Computed values

When LaRhIn$_2$ (Cmcm) is calculated with HISS, the computed bandgap is 0.00 eV.

When ordered Cd$_{0.8}$Zn$_{0.2}$Te (R3m) is calculated with r²SCAN, the average volume per atom is 33.9 Å³ per atom.

When B27 TiSi is calculated with HSE, the average volume per atom is 14.6 Å³ per atom.

We ran GGA-PBEsol on Sc$_3$Zr (P4/mmm) and found that its Debye temperature (elastic) is 321.4 K.